Compound	Space group	Case	Method	Remark	Result
RhAl	Pm-3m	dissolved In, rich limits set by the pure elements or spontaneous vacancies, ignoring other compounds	r2SCAN	this method missed its lab check	activation energy for Al-vacancy-mediated diffusion at equilibrium under Rh-rich conditions, referenced to the most stable site 2.08 eV; equilibrium activation energy Q for diffusion via Al vacancies in the Al-rich limit, measured from its lowest-energy site 3.87 eV
cubic ScAl	Pm-3m, No. 221	Ta impurity, Δμ_i ≤ 0 and vacancy E_f ≥ 0 as the only bounds on the rich limits, no limits from other compounds	PBEsol on r2SCAN geometries	the same calculation in r2SCAN missed its lab check; this route is in doubt	activation energy for Al-vacancy-mediated diffusion at equilibrium under Sc-rich conditions, referenced to the most stable site 3.45 eV; equilibrium activation energy Q for diffusion via Al vacancies in the Al-rich limit, measured from its lowest-energy site 4.61 eV
cubic AuAl₂	Fm-3m, No. 225	Li impurity, Δμ_i ≤ 0 and vacancy E_f ≥ 0 as the only bounds on the rich limits, no limits from other compounds	RPBE on r2SCAN geometries	the same calculation in r2SCAN missed its lab check	activation energy for Al-vacancy-mediated diffusion at equilibrium under Au-rich conditions, referenced to the most stable site 1.72 eV; equilibrium activation energy Q for diffusion via Al vacancies in the Al-rich limit, measured from its lowest-energy site 2.35 eV
tetragonal NbAl₃	I4/mmm, No. 139	V impurity, Δμ_i ≤ 0 and vacancy E_f ≥ 0 as the only bounds on the rich limits, no limits from other compounds	optB86b-vdW on r2SCAN geometries	the same calculation in r2SCAN missed its lab check; this route is in doubt	activation energy for Al-vacancy-mediated diffusion at equilibrium under Nb-rich conditions, referenced to the most stable site 2.59 eV; equilibrium activation energy Q for diffusion via Al vacancies in the Al-rich limit, measured from its lowest-energy site 5.39 eV
Al3Sc	Pm-3m	dissolved K, rich limits set by the pure elements or spontaneous vacancies, ignoring other compounds	PBEsol on r2SCAN geometries	the same calculation in r2SCAN missed its lab check	equilibrium activation energy Q for diffusion via Al vacancies in the Al-rich limit, measured from its lowest-energy site 4.53 eV; activation energy for Al-vacancy-mediated diffusion at equilibrium under Sc-rich conditions, referenced to the most stable site 1.74 eV